Rb2MnHgCl6 (space group R-3), neutral Cl vacancy, 30-atom cell, from the pure elements / PBEsol (remark: not the ground state) / formation energy 1.51 eV
Pd<sub>2</sub>Cu<sub>2</sub>Ag<sub>3</sub> (space group Cm) / SOGGA / computed band gap 0.00 eV
Mg2PdBi (space group P4/mmm), Ag substituting for Mg, 1 in 16 / vdW-DF-cx (remark: doubtful: it includes the strain energy of another functional's geometry) / substitution energy 0.70 eV
Sr2CaAu2 (space group P4/mbm), (100) surface, 12.1 Å film / r²SCAN / computed band gap 0.00 eV
Ba5Al5Si (space group P-6m2), neutral Al vacancy (3-fold site), 44-atom cell, from the pure elements / PBEsol / formation energy 1.09 eV
YNbN<sub>2</sub> (010) (space group Pnma), 8.1 Å film / HSE06 / work function 3.35 eV
Pd<sub>13</sub>Al<sub>9</sub> (space group P-3m1), Co<sub>Pd</sub> defect (site 1 of 4), 1 in 26 / r2SCAN+rVV10 / density of states within about 0.4 eV of the Fermi level 0.292 states/eV per atom / spin polarisation near the Fermi level -1.94 % / net spin moment of the cell 2.043 μB / largest spin moment on one atom 2.019 μB
CuSbS<sub>2</sub> (copper antimony disulfide) (space group C2/c), (110)-oriented surface, 9.8 Å film / LDA (remark: doubtful: it includes the strain energy of another functional's geometry) / surface energy 0.22 J/m2
Ru<sub>2</sub>CuAl<sub>3</sub> (space group P4/mmm), neutral O<sub>i</sub> defect, 24-atom cell, from the pure elements / SevenNet-0 (machine-learned potential) / formation energy -1.23 eV
MnFe<sub>2</sub>MgN (space group P4/mmm) / PBEsol / bulk modulus 196 GPa
CaRhCoP<sub>2</sub> (space group I-4m2) / PBEsol / computed band gap 0.00 eV
MnFe<sub>8</sub> (110) (space group I4/mmm), 5.9 Å film / PBEsol / density of states within about 0.2 eV of the Fermi level 1.413 states/eV per atom / spin polarisation near the Fermi level 6.50 % / largest spin moment on one atom 2.447 μB
PBr<sub>5</sub> (phosphorus pentabromide) (space group Pbcm), neutral V<sub>P</sub> defect, 48-atom cell / PBEsol / mean outward shift of the defect site's first shell of neighbours -0.289 Å / largest shift of a host atom 3.074 Å
BaAgCuSb<sub>2</sub> (space group P4/nmm), neutral V<sub>Sb</sub> defect (5-fold site), 30-atom cell, from the pure elements / r2SCAN+SOC (remark: doubtful: it includes the strain energy of another functional's geometry) / formation energy 2.32 eV
β-arsenic telluride (space group R-3m), Pd<sub>Te</sub> defect (3-fold site), 1 in 21 / MACE-MPA-0 (machine-learned potential) (remark: doubtful: it includes the strain energy of another functional's geometry) / substitution energy 0.32 eV
Ti<sub>3</sub>NbMn<sub>4</sub> (space group Pmmm), W<sub>Ti</sub> defect (14-fold site), 1 in 12 / HSEsol / density of states within about 0.4 eV of the Fermi level 0.714 states/eV per atom